r2SCAN gives barium lanthanum ruthenium oxide (Ba4LaRu3O12) (space group Cm) a hole effective mass along [010] of 11 m₀. r2SCAN gives NH4Zn4(NH3)(PO4)3 (space group P-1) an average electron effective mass of 0.50 m₀.